DFT results

HSE06 hybrid DFT run on cubic carbon (Fd-3m, no. 227), Sn-H pair (Sn_C–H_i), net spin 1 μB at charge 0 and 0 μB at charge -1 (remark: the pair isn't bound at some charges; such energies were too low in their lab check) finished: vertical emission energy if radiative (electron capture at charge 0) = 1.18 eV, vertical photoionization energy (electron release from charge -1) = 1.82 eV, vertical emission energy if radiative (hole capture at charge -1) = 3.47 eV, vertical photoionization energy (hole release from charge 0) = 4.12 eV
HISS run on α-alumina, substitutional W impurity at the Al site (WAl), net spin 2 μB at charge +1 and 3 μB at charge 0 (remark: a lower state was found; such values missed their lab check) finished: vertical emission energy if radiative (electron capture at charge +1) = 3.36 eV, vertical photoionization energy (electron release from charge 0) = 5.74 eV, vertical emission energy if radiative (hole capture at charge 0) = 3.71 eV, vertical photoionization energy (hole release from charge +1) = 6.09 eV
DD-r2SCAN run on 4H-SiC (P63mc), Y on Si's site, on the quasi-cubic site of Si, net spin 0 μB at charge +1 and 1 μB at charge 0 (remark: the spin is unsure; may be a broken-symmetry spin state; such values missed their lab check) finished: vertical emission energy if radiative (electron capture at charge +1) = 2.67 eV, vertical photoionization energy (hole release from charge +1) = 0.83 eV
DD-r2SCAN run on magnesium oxide, substitutional C impurity at the O site (CO), net spin 1 μB at charge +3 and 2 μB at charge +2, in a metastable form at charge +3 (remark: it has rearranged away from the named sites; one charge is never the lowest (negative U); such values missed their lab check) finished: vertical emission energy if radiative (electron capture at charge +3) = 3.80 eV, vertical photoionization energy (electron release from charge +2) = 8.43 eV, vertical emission energy if radiative (hole capture at charge +2) = 0.20 eV, vertical photoionization energy (hole release from charge +3) = 4.82 eV
DD-r2SCAN run on gallium nitride, Mg-vacancy pair (MgGa–VGa), net spin 3 μB at charge -1 and 2 μB at charge -2 (remark: the spin is unsure; the pair isn't bound at some charges; such values missed their lab check) finished: vertical emission energy if radiative (electron capture at charge -1) = 1.12 eV, vertical photoionization energy (electron release from charge -2) = 2.25 eV, vertical emission energy if radiative (hole capture at charge -2) = 1.44 eV, vertical photoionization energy (hole release from charge -1) = 2.57 eV
DD-r2SCAN run on ordered Hf0.5Zr0.5O2 (Pc, no. 7), substitutional Si impurity at the Hf site (SiHf), net spin 1 μB at charge -1 and 0 μB at charge -2 (remark: a lower electronic state was found; the host also self-traps holes; such values missed their lab check) finished: vertical emission energy if radiative (hole capture at charge -2) = 4.13 eV
DD-r2SCAN run on ferroelectric orthorhombic hafnium oxide, substitutional La impurity at the Hf site (LaHf), net spin 2 μB at charge +1 and 1 μB at charge 0, in a metastable form at charge 0 (remark: the same atoms are lower as another defect; such values missed their lab check) finished: vertical emission energy if radiative (electron capture at charge +1) = 4.27 eV, vertical photoionization energy (hole release from charge +1) = 2.60 eV
DD-r2SCAN run on silicon, Au-Ge pair (AuSi–GeSi), net spin 3 μB at charge 0 and 2 μB at charge -1, in a metastable form at charge -1 (remark: the spin is unsure; the pair isn't bound at some charges; such values missed their lab check) finished: vertical emission energy if radiative (electron capture at charge 0) = 0.25 eV, vertical photoionization energy (electron release from charge -1) = 0.54 eV, vertical emission energy if radiative (hole capture at charge -1) = 0.60 eV, vertical photoionization energy (hole release from charge 0) = 0.90 eV
HSE06 hybrid DFT run on CaF2 (Fm-3m), interstitial F, net spin 0 μB at charge +1 and 1 μB at charge 0 (remark: the spin is unsure; may be a broken-symmetry spin state; such energies were too low in their lab check) finished: vertical emission energy if radiative (electron capture at charge +1) = 5.88 eV, vertical photoionization energy (hole release from charge +1) = 3.56 eV
DD-r2SCAN run on bixbyite indium oxide, substitutional N impurity at the O site (NO), net spin 0 μB at charge +5 and 1 μB at charge +4 (remark: it has rearranged away from the named sites; an unsure charge correction; the same atoms are lower as another defect; such values missed their lab check) finished: vertical emission energy if radiative (electron capture at charge +5) = 1.52 eV
DD-r2SCAN run on alpha-quartz silica, C-Li pair (C_O–Li_i), net spin 2 μB at charge +1 and 1 μB at charge 0, in a metastable form at charge 0 (remark: the pair isn't bound at some charges; such values missed their lab check) finished: vertical emission energy if radiative (electron capture at charge +1) = 3.90 eV, vertical photoionization energy (electron release from charge 0) = 6.66 eV, vertical emission energy if radiative (hole capture at charge 0) = 3.92 eV, vertical photoionization energy (hole release from charge +1) = 6.68 eV
r2SCAN meta-GGA run on hexagonal lanthanum oxide, substitutional C impurity at the La site (CLa), net spin 1 μB at charge 0 and 0 μB at charge -1, in a metastable form at charge 0 (remark: it has rearranged away from the named sites; one charge is never the lowest (negative U); such energies were too low in their lab check) finished: vertical emission energy if radiative (electron capture at charge 0) = 0.46 eV, vertical photoionization energy (electron release from charge -1) = 3.90 eV
HSE06 hybrid DFT run on β-gallium oxide (C2/m, no. 12), substitutional Au impurity at the Ga site (AuGa), on the Ga site with 6 O neighbours at a mean 2.00 Å, net spin 0 μB at charge +2 and 1 μB at charge +1 (remark: such energies were too low in their lab check) finished: vertical emission energy if radiative (electron capture at charge +2) = 1.51 eV, vertical photoionization energy (electron release from charge +1) = 4.10 eV
HISS run on rutile (titanium dioxide), substitutional Au impurity at the Ti site (AuTi), net spin 0 μB at charge +1 and 1 μB at charge 0 (remark: one charge is never the lowest (negative U); depends on the cell's size; a lower state was found; such values missed their lab check) finished: vertical emission energy if radiative (electron capture at charge +1) = 0.75 eV, vertical photoionization energy (electron release from charge 0) = 3.20 eV
HISS run on zinc-blende GaAs (F-43m), As on Ga's site next to interstitial H, net spin 1 μB at charge 0 and 0 μB at charge -1 (remark: one charge is never the lowest (negative U); such values missed their lab check) finished: vertical emission energy if radiative (electron capture at charge 0) = 0.32 eV, vertical photoionization energy (electron release from charge -1) = 0.56 eV, vertical emission energy if radiative (hole capture at charge -1) = 1.16 eV, vertical photoionization energy (hole release from charge 0) = 1.40 eV
DD-r2SCAN run on baddeleyite (zirconia), substitutional La impurity at the Zr site (LaZr), net spin 2 μB at charge +1 and 1 μB at charge 0 (remark: the same atoms are lower as another defect; such values missed their lab check) finished: vertical emission energy if radiative (electron capture at charge +1) = 3.78 eV
HSE06 hybrid DFT run on InGaZnO4 (P2/m), Hf on In's site next to interstitial O, with its cations ordered, on the In site with 6 O neighbours at a mean 2.19 Å, net spin 1 μB at charge +2 and 0 μB at charge +1 (remark: such energies were too low in their lab check) finished: vertical emission energy if radiative (electron capture at charge +2) = 0.97 eV, vertical photoionization energy (hole release from charge +2) = 2.05 eV
HSE06 hybrid DFT run on CuAu-I ordered In0.5Ga0.5As (P-4m2, no. 115), substitutional Au impurity at the Ga site (AuGa), net spin 0 μB at charge 0 and 1 μB at charge -1 (remark: the spin is unsure; such energies were too low in their lab check) finished: vertical emission energy if radiative (electron capture at charge 0) = 0.24 eV, vertical photoionization energy (electron release from charge -1) = 0.40 eV, vertical emission energy if radiative (hole capture at charge -1) = 0.23 eV, vertical photoionization energy (hole release from charge 0) = 0.39 eV
HISS run on beta-Si3N4 (P63/m), interstitial Ta, net spin 1 μB at charge 0 and 0 μB at charge -1, in a metastable form at charge -1 (remark: one charge is never the lowest (negative U); such values missed their lab check) finished: vertical emission energy if radiative (electron capture at charge 0) = 0.15 eV, vertical photoionization energy (electron release from charge -1) = 1.12 eV, vertical emission energy if radiative (hole capture at charge -1) = 5.50 eV, vertical photoionization energy (hole release from charge 0) = 6.47 eV